breyite (CaSiO3) (space group P-1), N_O, Wyckoff position 2i (0.45, 0.69, 0.86) by r2SCAN with HSE06 band edges → unpaired electrons (charge +2) 1, unpaired electrons (charge +1) 0.00, unpaired electrons (charge 0) 1, unpaired electrons (charge -1) 0.00